DFT results

* Bi substituting for Al at the Σ9 (221)[1-10] symmetric tilt grain boundary in fcc Al, one Bi atom per 0.48 nm² of boundary, pulled along its normal at 0 K with the lateral lattice held, 80-site bicrystal 5.6 Å across at its narrowest with boundaries 14 Å apart, strain counted from the clean bicrystal's length, tension positive: r2SCAN meta-GGA (remark: a rearranged structure's, as it has already given way in part) normal stress at 24% elongation 6.5 GPa
* Σ9 (221)[1-10] symmetric tilt grain boundary in face-centred cubic Cu with Bi replacing Cu at the boundary, 1 Bi atom per 0.39 nm² of GB, loaded normal to the GB at 0 K, lateral dimensions fixed, 80-site bicrystal, minimum width 5.1 Å, GB spacing 12 Å, strain relative to the clean bicrystal length, tension positive: RPBE normal stress at 14.25% elongation 6.4 GPa, normal stress at 15% elongation 6.5 GPa
* Σ3 (111)[1-10] STGB in fcc Au, 0 K tensile test along the boundary normal without Poisson contraction, 12-site bicrystal, smallest width 2.9 Å, boundary separation 14 Å, cutoff energy 450 eV, strain referenced to the pristine bicrystal length, tensile positive: RPBE (remark: not fully relaxed) normal stress at 15% elongation 5.9 GPa, normal stress at 18% elongation 5.3 GPa, normal stress at 21% elongation 5.4 GPa
* a perfect crystal of bcc Mo, pulled normal to (110) at 0 K with the lateral lattice held and no shear, in its smallest cell, which allows no slip, tension positive: RPBE normal stress at 0% elongation -0.2 GPa, normal stress at 3% elongation 10.5 GPa, normal stress at 6% elongation 19.0 GPa, normal stress at 9% elongation 25.8 GPa, normal stress at 12% elongation 30.9 GPa, normal stress at 15% elongation 34.6 GPa